DFT results

Crystal, Symmetry, System, Functional, Remark, Result
triclinic LaPS₂Y₂, P1, -, N12, doubtful: it includes the strain energy of another functional's geometry, excess enthalpy over a mechanical mixture of C2/m Y₃PS₂ and C2/m La₃PS₂ 19.04 meV atom⁻¹
monoclinic In₈SSe₃Te₄, Pm, "neutral missing Te atom (v_Te) (site 1 of 4), 32-atom cell", r2SCAN+D3(BJ), -, theoretical width of the largest electronic gap close to EF 0.343 eV; theoretical energy gap between occupied and unoccupied states 0.343 eV
orthorhombic AuNaO₂, Cmcm, "Ni dopant on an Au site (Ni_Au), 1 in 8", DFT-HSE06, doubtful, theoretical width of the largest electronic gap close to EF 2.211 eV
orthorhombic CaFeO₃, -, "(100) face, 7.9 Å film", DFT-PBEsol, -, surface formation energy 0.98 J/m2
YFeB, P4/nmm, -, HISS, -, density of states N(E) averaged over approximately EF ± 0.4 eV 0.403 states/eV per atom; spin polarisation of the electronic states near the Fermi level 6.51 %; highest spin magnetic moment among all atomic sites 2.416 Bohr magnetons
SrSeO3, P21/m, "(001) surface, 18.7 Å film", DFT-r2SCAN, -, electron affinity χ 1.67 eV
YZnPS, R-3m, -, rVV10, -, bulk modulus B0 45 GPa
trigonal MoN₄Ta₂W, P3m1, "neutral Ta-on-Mo antisite (Ta_Mo), 32-atom cell, from the pure elements", GAM, doubtful: it includes the strain energy of another functional's geometry, energy of formation -1.08 eV
InSnBr3, R-3, "(10-10) surface, 4.5 Å film", DFT-HSE06, -, electron affinity χ 2.60 eV
BaNiGa2, R-3m, -, DFT-r2SCAN, -, theoretical band gap Eg 0.00 eV
Sn2HfF8, -, "Ga substituting for Sn in a sheet, 1 in 8", DFT-PBEsol, -, total spin moment per cell 1 Bohr magnetons; highest spin magnetic moment among all atomic sites 0.224 Bohr magnetons
tetragonal AuIn₂Ni₂, P4/mbm, "Hg dopant on an In site (Hg_In), 1 in 12", DFT-PBEsol, -, ΔE_sub 0.65 eV
Mg2ZrTi, P4mm, -, DFT (LDA), -, density of states N(E) averaged over approximately EF ± 0.2 eV 0.682 states/eV per atom; Fermi velocity averaged over the Fermi surface 3.211 10⁵ m/s
tetragonal AgAuMn, I4mm, "(100) face, 8.3 Å film", DFT-r2SCAN, -, E_vac − EF 4.12 eV
Ba2Mg2Ga, P-1, "Al substituting for Ga, 1 in 6", DFT-r2SCAN, -, density of states N(E) averaged over approximately EF ± 0.4 eV 0.629 states/eV per atom
tetragonal Mg₂Y₃, P4/mmm, -, HSE12s, -, theoretical band gap Eg 0.00 eV